Simulation summary

| Compound | Case | Functional | Remark | Result |
|---|---|---|---|---|
| native copper oxide modeled as Cu2O(100) with 5.6 bridging OH nm⁻² | reaction O-H* + Ta(NMe2)5 → O-Ta(NMe2)4* + HNMe2 (Ta(NMe2)5 = pentakis(dimethylamido)tantalum), surface cell area 1.43 nm², p = 10 Pa | transition-state theory on rev-vdW-DF2//r2SCAN+rVV10 | this method missed its lab check on sticking probabilities | Arrhenius activation energy at 250 °C, relative to the adsorbed state 0.27 eV; log k (base 10, k in s⁻¹) for the surface reaction from the adsorbed state at 250 °C 8.4; log10 kr (reverse reaction, kr in s⁻¹) at 250 °C 4.3; log10 of the reactive sticking coefficient at 250 °C -3.0 |
| gaseous ReO3I | - | PBE0-D3(BJ) | - | magnitude of the dipole moment 2.61 D; energy of the highest occupied molecular orbital -8.94 eV; theoretical HOMO–LUMO gap 5.60 eV; zero-point vibrational energy (ZPVE) 28.0 kJ mol⁻¹; standard entropy S° at 298 K 342 J/(mol K); ω of the strongest IR band (harmonic) 1026 cm^-1 |